O-deficient site (V_O) with added H close to the a-HfO<sub>2</sub>/a-In<sub>3</sub>GaZn<sub>2</sub>O<sub>8</sub> interface, d<sub>int</sub> = 0.5 Å (in a-In<sub>3</sub>GaZn<sub>2</sub>O<sub>8</sub>, from interface #2) by HISS (remark: one site in one model; shallow levels aren't counted; the passivant doesn't stay bonded at the defect; includes a wider rearrangement of the stack) -> thermodynamically stable charge state with E<sub>F</sub> at the valence band maximum of amorphous In<sub>3</sub>GaZn<sub>2</sub>O<sub>8</sub> 3 e, q(E<sub>F</sub> = E<sub>CBM</sub>), a-In<sub>3</sub>GaZn<sub>2</sub>O<sub>8</sub> 1 e
O-deficient site (V_O) with added H close to the a-Al<sub>2</sub>O<sub>3</sub>/a-In<sub>3</sub>GaZn<sub>2</sub>O<sub>8</sub> interface, d<sub>int</sub> = 2.6 Å (in a-In<sub>3</sub>GaZn<sub>2</sub>O<sub>8</sub>, from interface #1) by HISS (remark: one site in one model; shallow levels aren't counted; the passivant doesn't stay bonded at the defect; includes a wider rearrangement of the stack; its depth differs with its charge) -> thermodynamically stable charge state with E<sub>F</sub> at the valence band maximum of amorphous In<sub>3</sub>GaZn<sub>2</sub>O<sub>8</sub> 3 e, q(E<sub>F</sub> = E<sub>CBM</sub>), a-In<sub>3</sub>GaZn<sub>2</sub>O<sub>8</sub> 1 e